DFT results

Q: What does LAK + Boltzmann transport with a constant mean free path give for ZrCuGeAs in P4/nmm (r2SCAN structure) (remark: the same calculation in r2SCAN missed its lab check; so anisotropic that a polycrystal's value can lie far from the mean)?
A: The apparent carrier density from the size of the mean Hall coefficient at 295 K is 0.546 ×10²² cm⁻³ and the Hall mobility at 295 K per nm of mean free path is 3.07 cm²/(V s).